First-principles data

compound, space group, functional, result
YO2H2Br, "P2_1/m, #11", r2SCAN with spin–orbit coupling, valence spin splitting 0.00 meV; valence spin splitting coefficient α 0.00 eV Å; conduction spin splitting 0.00 meV; conduction spin splitting coefficient α 0.00 eV Å
SrTi2Sb2O, P4/mmm, DFT (r2SCAN), "sizes of spin moments (with spin-orbit coupling, Ti) 0.47 μB"
PuPbF6, "R-3m, #166", DFT (r2SCAN), net magnetic moment 0.5 μB/atom
ZnMgSe2, "P3m1, #156", hybrid DFT (HSE06), computed least direct gap 2.33 eV; computed band gap with spin-orbit coupling 2.19 eV; computed least direct gap with spin-orbit coupling 2.19 eV
ZnKCs2F6, "Fm-3m, #225", DFT (r2SCAN), interband ε2 (3 eV) 0.04; interband ε2 (5 eV) 0.00
CsRuHBr6, P-1, r2SCAN+rVV10, electron density of states mass 9.7 m_e; effective density of conduction states at 300 K 7.6e+20 per cm³; distance to the next conduction band of its spin 0.13 eV; hole mass 6.9 m_e; hole density of states mass 6.0 m_e; effective density of valence states at 300 K 3.7e+20 per cm³
CuNi2, "I4/mmm, #139", DFT (r2SCAN), unscreened plasma energy of free electrons 4.87 eV; least unscreened plasma energy over polarisations 4.12 eV; lowest plasmon 11.01 eV; plasmonic quality −ε1/ε2 at 633 nm 0.75; sunlight absorbed by an opaque piece 28 %; daylight through a 10 nm film 23 %
Ir4Y3Ge13, "Pm-3n, #223", DFT (r2SCAN), computed band gap with spin-orbit coupling 0.00 eV
Co2Ag5F12, "C2/m, #12", r2SCAN+U, shear modulus 12.2 GPa; Young's modulus 34.0 GPa; Poisson ratio 0.40; density 5.44 g/cm³; hydrostatic bulk modulus 50.1 GPa; universal anisotropy index 2.5
SnLa5, "Cmmm, #65", DFT (r2SCAN), mean Bader charge (La) 0.35 e; mean Bader charge (Sn) -1.77 e
Sr2PtAs2, C2/m, r2SCAN+rVV10, absorption of a small sphere in water (400 to 700 nm) 15 μm²/μm³; absorption of a small sphere in water (700 to 1350 nm) 7.6 μm²/μm³
TaRuCuO6, "Pc, #7", r2SCAN+U, "electrons per atom (filled shells, Cu 3d) 9.1; band centre from the valence band top (filled shells, Cu 3d) -3.67 eV; electrons per atom (filled shells, Ru 4d) 5.5; band centre from the valence band top (filled shells, Ru 4d) -4.16 eV; electrons per atom (filled shells, Ta 5d) 2.3; band centre from the valence band top (filled shells, Ta 5d) -4.41 eV"